clean W(110), Cl atom (in Cl3Mo; bonded to Mo, and to 2 W of the surface) of the adsorbed product of the step MoCl4* → MoCl3* + Cl* (earlier: MoCl5 dissociates at its bond to Cl), at a coverage of 0.88/nm² by PBEsol ΔSCF on r2SCAN+rVV10 geometries (remark: its lab check passed, but had no case like this; the product may have lower forms) => Cl 2p3/2 core-level binding energy (CLBE, Fermi-level reference, aligned to one measured peak) 198.93 eV
Si(100)-p(2×2) (clean, buckled dimers), Cl atom (in Cl4Ta; bonded to Ta; one of 3 alike) of reacted TaCl5 (split into Cl4Ta (on Si) and Cl (on Si)), at a coverage of 0.85/nm² by PBEsol ΔSCF on r2SCAN+rVV10 geometries (remark: its lab check passed, but had no case like this; other products may be lower; less sure, as electrons probably drifted into a level that the hole pulls down) => Cl 2p3/2 core-electron binding energy (CEBE) from the adsorbate-free substrate's vacuum level on a scale anchored to one measured line 204.04 eV
clean Ru(0001), Cl atom (in AlCl2; bonded to Al) of reacted AlCl3 (split into AlCl2 (on Ru) and Cl (on Ru)), at a coverage of 0.99/nm² by PBEsol ΔSCF on r2SCAN+rVV10 geometries (remark: its lab check passed, but had no case like this; other products may be lower) => Cl 2p3/2 core-level binding energy (CLBE, Fermi-level reference, aligned to one measured peak) 198.35 eV
bare NiSi (010) substrate (Pnma axes, b < a, c), Cl atom (in Cl2Ga; bonded to Ga, and to Ni of the surface) of reacted GaCl3 (split into Cl2Ga (on Ni and Si) and Cl (on Si)), at a coverage of 0.89/nm² by RPBE ΔSCF on r2SCAN+rVV10 geometries (remark: its lab check passed, but had no case like this; the thin slab distorts; the surface is metastable, as it has a lower form; other products may be lower) => Cl 2p3/2 core-level binding energy (CLBE, Fermi-level reference, aligned to one measured peak) 198.06 eV
hydroxylated α-Al2O3(0001) (15.3 bridging OH/nm²), Cl atom (bonded to Si; one of 4 alike) of intact adsorbed Si2Cl6, at a coverage of 0.73/nm² by r2SCAN ΔSCF on r2SCAN+rVV10 geometries (remark: its lab check passed, but had no case like this; partly dissociated, with a bond stretched by over 18%; a bond of the surface opens) => Cl 2p3/2 core-electron binding energy (CEBE) from the adsorbate-free substrate's vacuum level on a scale anchored to one measured line 203.66 eV
hydroxylated monoclinic HfO2(-111), with 2.3 terminal OH and 2.3 bridging OH per nm², Cl atom (in Cl3Si; bonded to Si) of the adsorbed product of the step O-H* + SiCl4 → O-SiCl3* + HCl, coverage 0.76 per nm² by HSE06 ΔSCF on r2SCAN+rVV10 geometries (remark: its lab check passed, but had no case like this; the product may have lower forms) => Cl 2p3/2 core-electron binding energy (CEBE) from the adsorbate-free substrate's vacuum level on a scale anchored to one measured line 203.45 eV
β-Si3N4(0001) surface with 6.0 NH2 and 6.0 NH groups per nm², Cl atom (in AlCl2H5HfN3; bonded to Al; accepting 2 H bonds from N) of the adsorbed product of the step Hf-N-H* + AlCl3 → Hf-N-AlCl2* + HCl (earlier: HfCl4 binds at N-H and loses Cl as HCl, then NH3 replaces the grafted group's Cl with NH2, releasing HCl (three times)), at a coverage of 0.67/nm² by PBEsol ΔSCF on r2SCAN+rVV10 geometries (remark: its lab check passed, but had no case like this; the product may have lower forms) => Cl 2p3/2 core-electron binding energy (CEBE) from the adsorbate-free substrate's vacuum level on a scale anchored to one measured line 202.71 eV
clean Mo(110), Cl atom (bonded to 3 Mo of the surface) of the adsorbed product of the step HfCl4 → HfCl3* + Cl*, at a coverage of 0.89/nm² by r2SCAN ΔSCF on r2SCAN+rVV10 geometries (remark: its lab check passed, but had no case like this; the product may have lower forms) => Cl 2p3/2 core-level binding energy (CLBE, Fermi-level reference, aligned to one measured peak) 199.38 eV
bare RuAl (110) substrate, Cl atom (bonded to S, and to Ru of the surface) of intact adsorbed SOCl2, at a coverage of 1.00/nm² by RPBE ΔSCF on r2SCAN+rVV10 geometries (remark: its lab check passed, but had no case like this; partly dissociated, with a bond stretched by over 18%; at best metastable, as a reacted form is lower) => Cl 2p3/2 core-level binding energy (CLBE, Fermi-level reference, aligned to one measured peak) 198.07 eV
(101) surface of α-cristobalite SiO2 with a single-silanol density of 4.9 nm⁻², Cl atom (in Cl3HHfInO2; bonded to Hf; accepting 2 H bonds from O) of the adsorbed product of the step In-O-H* + HfCl4 → In-O-HfCl3* + HCl (earlier: InMe3 binds at O-H and loses Me as CH4, then H2O replaces the grafted group's Me with OH, releasing CH4 (twice)), at a coverage of 0.61/nm² by HSE06 ΔSCF on r2SCAN+rVV10 geometries (remark: its lab check passed, but had no case like this; the product may have lower forms) => Cl 2p3/2 core-electron binding energy (CEBE) from the adsorbate-free substrate's vacuum level on a scale anchored to one measured line 204.95 eV
clean Cu(111), Cl atom (in C3H7Cl2Si; bonded to Si, and to Cu of the surface) of reacted Si(nPr)Cl3 (split into C3H7Cl2Si (on Cu) and Cl (on Cu)), at a coverage of 1.14/nm² by PBEsol ΔSCF on r2SCAN+rVV10 geometries (remark: its lab check passed, but had no case like this; other products may be lower) => Cl 2p3/2 core-level binding energy (CLBE, Fermi-level reference, aligned to one measured peak) 198.96 eV
Ir(111), with a quarter layer of O in fcc hollows (2×2), Cl atom (bonded to Cl) of intact adsorbed Cl2, coverage 0.98 per nm² by PBEsol ΔSCF on r2SCAN+rVV10 geometries (remark: at best metastable, as a reacted form is lower) => Cl 2p3/2 core-level binding energy (CLBE, Fermi-level reference, aligned to one measured peak) 196.19 eV
pristine am-InGaZnO4 surface, Cl atom (in Cl2HSi; bonded to Si) of reacted SiHCl3 (split into Cl2HSi (on O and Zn) and Cl (on Ga)), at a coverage of 0.86/nm² by r2SCAN ΔSCF on r2SCAN+rVV10 geometries (remark: its lab check passed, but had no case like this; one small patch, and a learned potential made the glass; other products may be lower) => Cl 2p3/2 core-electron binding energy (CEBE) from the adsorbate-free substrate's vacuum level on a scale anchored to one measured line 205.85 eV
clean monoclinic ZrO2(-111) surface, Cl atom (in AlCl2; bonded to Al) of reacted AlCl3 (split into AlCl2 (on O and Zr) and Cl (on Zr)), at a coverage of 0.75/nm² by HSE06 ΔSCF on r2SCAN+rVV10 geometries (remark: its lab check passed, but had no case like this; other products may be lower) => Cl 2p3/2 core-electron binding energy (CEBE) from the adsorbate-free substrate's vacuum level on a scale anchored to one measured line 203.81 eV